Calculated properties

Crystal, Symmetry, Functional, Formation energy [eV/atom]
Zr3N2, R-3m, DFT-r2SCAN, -1.59
Y3Pd4Ga4, Immm, DFT-r2SCAN, -0.88
Fe3RhPd4, Pmma, DFT-r2SCAN, -0.10
Cr2NiRu, P4/mmm, DFT-r2SCAN, 0.09